TPSS gives HgPb3Se2Te2 (Cmmm) (+2.4% biaxial strain in the (010) plane) an average volume per atom of 32.1 A^3/atom.

r2SCAN predicts that a sheet of Sn2SeTe has a direction-averaged hole mass mh (harmonic mean) of 0.227 m0.

r2SCAN gives BaTa4S6 (P4/mmm) a theoretical density of 7.989 g cm⁻³, a mean nearest-neighbour (NN) spacing of 2.536 Å, a lattice parameter along the a axis of 4.825 Å, a c lattice constant of 9.408 Å and a mean distance between the S site and its first-shell neighbors of 2.469 Å.

r2SCAN gives Nb6Sn2As (P-62m) (on the lattice of Hf6Sn2As) a D(E) averaged from about 0.2 eV below to about 0.2 eV above EF of 0.846 states/eV per atom.

WC predicts that Tl2MnSiSe4 (I-42m) has a maximum site-projected spin moment of 4.135 μB.

r2SCAN predicts that CdHgZn2S4 (I-42m) (+2% uniaxial strain along [001]) has a theoretical lowest direct band-gap energy E_dir of 1.355 eV.

SCAN+rVV10 gives YRu2BP (Cmcm) a formation energy per atom of -0.79 eV/atom.

r²SCANh gives MgCdCoAs2O8 (P1) (+1.6% biaxial strain in the (001) plane) a magnetic moment of 0.23 μB per atom.

LDA gives C6H11Cl3O2 (P2_1/c) (at 1 GPa) a theoretical band gap of 5.32 eV.

PBEsol predicts that ZrNiSi3 (P2/m) has an average distance from the Zr site to its 14 nearest neighbors of 2.935 Å.

TASK predicts that BaAl2Ga2O7 (P63/m) (at 6 GPa) has a theoretical band gap of 6.69 eV.

r2SCAN predicts that Ag2TiS3 (Cmc21) has a formation energy per atom of -0.78 eV/atom.

MACE-MPA-0 (machine-learned potential) predicts that Ni2MnFe (P4/mmm) has a ΔE relative to the Pmmm configuration of -11.59 meV atom⁻¹.

PBEsol predicts that Cu2ScInO4 (R-3m) has a theoretical lowest direct band-gap energy E_dir of 0.853 eV.

PBEsol gives LaRh2Si2 (I4/mmm) (on the lattice of URh2Si2) a theoretical band gap of 0.00 eV.

r2SCAN gives Sc2ZrTaN4 (P2/m) a shortest N–neighbor distance in the first coordination shell of 2.210 Å and a maximum first-shell N–neighbour separation r_max of 2.278 Å.

MS-PBEl predicts that FeRu4In5 (P4/mmm) (at 7.5 GPa) has a D(E) averaged from about 0.2 eV below to about 0.2 eV above EF of 0.729 states/eV per atom, a degree of spin polarisation around EF of -14.54 % and a maximum site-projected spin moment of 2.389 μB.

PBEsol+SOC predicts that ThCr2Si2-type NpFe2Ge2 (remark: doubtful) has a D(E) averaged from about 0.2 eV below to about 0.2 eV above EF of 1.913 states/eV per atom and a maximum site-projected spin moment of 0.014 μB.

r2SCAN predicts that Y5CoPd4 (P4/mmm) (on the lattice of Y5CoAg4) has a mean nearest-neighbour (NN) spacing of 3.085 Å and a mean distance between the Pd site and its first-shell neighbors of 3.242 Å.

HISS gives Lu3Bi3Al2N (Fmm2) (remark: doubtful: it relaxed to a cell whose proportions differ from the given one's by over 8%) an average volume per atom of 27.1 A^3/atom.

r²SCAN+D3(BJ) predicts that SiH8 (I-4m2) (at 1 GPa) (remark: doubtful) has a conduction-band effective mass of 0.72 m0.

r2SCAN gives CrCo5 (Cmmm) a D(E) averaged from about 0.2 eV below to about 0.2 eV above EF of 0.935 states/eV per atom, a degree of spin polarisation around EF of -0.12 % and a maximum site-projected spin moment of 2.054 μB.

r2SCAN gives BaCaV2O7 (C2) an average volume per atom of 16.2 A^3/atom.

HSE06 gives Ag2MgCl2I2 (I4/mmm) (at 1.5 GPa) a theoretical band gap of 2.73 eV.